Computed values

* Si, V_Si, charge +1, spin 1/2, about D2d symmetry, nucleus: Si with 4 Si at 2.35 to 2.41 Å, 2.39 Å from the atom with the most spin, mean of 4 alike: DD-PBE0 on HSE06 geometries (remark: the ground state is unsure; may not be the lowest state of this charge; not fully relaxed; not the lowest state that a search found; the isotropic part lacks core polarization) Si-29 contact hyperfine constant 2.71 MHz, anisotropic HF interaction constant b for ²⁹Si (defined by A∥ = a + 2b) 0.59 MHz
* zinc-blende Si0.5Ge0.5, N_Si, an ordered alloy, charge 0, spin 1/2, about Td symmetry, nucleus: Si with 4 Ge at 2.40 to 2.42 Å, 6.2 Å from the atom with the most spin, mean of 12 alike: PBEsol on HSE06 geometries (remark: the isotropic part lacks core polarization) Si-29 contact hyperfine constant -13.0 MHz, anisotropic HF interaction constant b for ²⁹Si (defined by A∥ = a + 2b) -0.62 MHz
* alpha-quartz SiO2, Ag_Si, charge -2, spin 1/2, about C2 symmetry, nucleus: Si with 4 O at 1.56 to 1.65 Å, 3.16 Å from the atom with the most spin, mean of 2 alike: r²SCAN on HSE06 geometries (remark: the isotropic part lacks core polarization) Si-29 contact hyperfine constant 4.06 MHz, anisotropic HF interaction constant b for ²⁹Si (defined by A∥ = a + 2b) -1.06 MHz
* 4H-SiC [P63mc], O on C's site, 4H polytype, charge +1, spin 1/2, on the hexagonal site of C, about Cs symmetry, nucleus: Si with 4 C at 1.87 to 1.89 Å, 2.89 Å from the atom with the most spin, mean of 2 alike: HSE (remark: the isotropic part lacks core polarization) Si-29 contact hyperfine constant -39.4 MHz, anisotropic HF interaction constant b for ²⁹Si (defined by A∥ = a + 2b) -2.05 MHz
* β-Si3N4, Al_Si, charge 0, spin 1/2, about Cs symmetry, nucleus: Si with 4 N at 1.69 to 1.76 Å, 3.45 Å from the atom with the most spin, mean of 2 alike: HSE (remark: the isotropic part lacks core polarization) Si-29 contact hyperfine constant 4.79 MHz, anisotropic HF interaction constant b for ²⁹Si (defined by A∥ = a + 2b) -0.41 MHz